Calculated properties

According to rVV10, the (001) surface of Ni4Al (I4/m) (7.1 Å film) (remark: doubtful: it includes the strain energy of another functional's geometry) has a surface energy γ of 2.4 J m-2.
At the r²SCAN+rVV10 level, the MgNi2In(10-10) surface (P63/mmc) (film thickness 3.7 Å) shows a surface energy γ of 1.9 J m-2.
According to PET-OMat-S (machine-learned potential), the FePd3Cu(010) surface (Cmcm) (film thickness 8.9 Å) has a surface energy γ of 1.4 J m-2.
At the HSE level, the Ir2CoAl4(0001) surface (R-3m) (film thickness 13.3 Å) (remark: doubtful: it includes the strain energy of another functional's geometry) shows a surface energy γ of 1.6 J m-2.